Q: What does PBEsol + dilute-defect thermodynamics give for Al6Re in Cmcm (0.2 at.% excess Al) (remark: the same calculation in r2SCAN missed its lab check on diffusion in compounds; a lower path may exist; may not be converged with the cell's size)?
A: The effective activation energy for diffusion via Re vacancies along the b axis at 300 °C (formation + migration) is 4.18 eV.